First-principles data

* NiTi3Y4O12 (No. 2): r²SCAN+rVV10 (remark: not the ground state; doubtful: it includes the strain energy of another functional's geometry) heat of formation -3.44 eV/atom
* MoGeSi (No. 107), (110) slab, 6.9 Å thick: DFT (PBE) (remark: doubtful: it includes the strain energy of another functional's geometry) γ_surf 1.88 J/m^2
* Cu2CaSrSb2 (No. 164), (11-20) slab, 9.0 Å thick: DFT (PBE) γ_surf 0.70 J/m^2
* TaWMo2Si8 (Pmmm), neutral Ta-on-Si antisite (next to 4 Mo, 5 Si and 1 Ta), 24-atom cell: r2SCAN meta-GGA density of states within about 0.4 eV of the Fermi energy 0.212 states/eV per atom
* wurtzite GaP, (10-10) slab, 10.0 Å thick: rSCAN γ_surf 0.78 J/m^2; vs lab value: GaP (F-43m): surface energy 1.5 J/m² (single crystal, (110) face, indentation bend fracture)
* BiInAg2Li4 (No. 160): DFT (PBEsol) a-axis lattice constant 4.644 angstrom, lattice constant c 23.08 angstrom, density ρ 6.558 g/cm³, ⟨dNN⟩ 2.807 angstrom, shortest interatomic distance 2.773 angstrom
* Zn2MgO3 (No. 4), point defect Sb_Mg, site fraction 1/4: DFT (PBE) a-axis lattice constant 3.323 angstrom, b-axis length 5.452 angstrom, lattice constant c 8.686 angstrom, mean distance between the dopant and its 4 nearest neighbours 2.218 angstrom, relative change in volume per atom 4.449 %
* alpha-CdSO4, (100) slab, 9.9 Å thick: PBE+D3(BJ) (remark: doubtful: it includes the strain energy of another functional's geometry) γ_surf 0.64 J/m^2
* InAlSb2 (Cm), neutral Sb vacancy (site 2 of 6), 36-atom cell: HSE06 hybrid DFT (remark: doubtful: the step to a band edge, which was taken from another method's bands, may not hold here) computed highest occupied to lowest unoccupied eigenvalue gap 0.000 eV
* InAlPSb (P3m1): DFT (PBEsol) density of states within about 0.2 eV of the Fermi energy 0.105 states/eV per atom, Voigt–Reuss–Hill shear modulus 24.59 GPa, Young's modulus E in the Hill approximation 63.95 GPa, elastic constant C11 83.75 GPa, elastic constant C12 38.44 GPa, elastic constant C13 31.00 GPa
* ordered Sc2Se0.5Te2.5, freestanding sheet: DFT-LDA E_vac − E_CBM 5.19 eV
* PdPtGe2 (No. 26), (010) slab, 18.4 Å thick: BLYP vacuum work function 4.30 eV
* AlGa2P2As (No. 44), (010) slab, 3.9 Å thick: PET-OMat-S (machine-learned potential) γ_surf 0.57 J/m^2
* Li8BC7 (Fmm2), close pair: r2SCAN meta-GGA total magnetization of the cell 2 Bohr magnetons, largest local spin magnetic moment μ_spin 0.461 Bohr magnetons, pair interaction energy E_int (negative values indicate attraction) -0.670 eV
* CuPt-ordered In0.5Ga0.5P (No. 160), (11-20) slab, 4.1 Å thick: HSE06@PBE computed band gap 2.61 eV; vs lab value: bulk In0.5Ga0.5P (CuPt-ordered, R3m): band gap 1.8 eV (298 K, approximate, spontaneously ordered sample)
* Hg4S2SeTe (Cm), (010) surface, 4.3 Å film: DFT (PBEsol) E_vac − E_CBM 4.10 eV